Calculations on Pt5Mn [P4/mmm, No. 123] with r2SCAN yield a magnetization M of 0.0 μB/atom.
Calculations on Sn4USe7 [Cm, No. 8] with r²SCAN+rVV10 yield an average volume of uranium atoms by Bader partitioning of 20.5 Å3, an average volume of tin atoms by Bader partitioning of 23.9 Å3 and an average volume of selenium atoms by Bader partitioning of 32.5 Å3.
With r2SCAN, we obtain for the 119Sn nuclear gamma resonance (NGR) spectrum of Sn2RhNiSr [P4/nmm, No. 129] a mean isomer shift δ with respect to CaSnO3 or SnO2 of 1.77 mm/s.
Calculations on ZrSb2 [I4/mcm, No. 140] with r2SCAN yield a Fermi-level density of states of 0.12 per eV per atom.
With r2SCAN, we obtain for AuBe5-type Ni5U a real part of the dielectric function at 633 nm of 0.05 and an optical dielectric constant (imaginary part, 633 nm) of 32.
Calculations on BePt2Nb [P4/mmm, No. 123] with r2SCAN yield a theoretical bandgap of 0.0 eV.
With r2SCAN, we obtain for CsC2N5 [C2/c, No. 15] an energy separation between the two highest valence bands of 0.10 eV.
With r2SCAN, we obtain for AlGaPt2Ca [I-4m2, No. 119] a volume-specific absorption cross-section σ_abs/V of a small sphere in H₂O (400–700 nm) of 29 μm²/μm³ and a volume-specific absorption cross-section σ_abs/V of a small sphere in H₂O (700–1350 nm) of 3.8 μm²/μm³.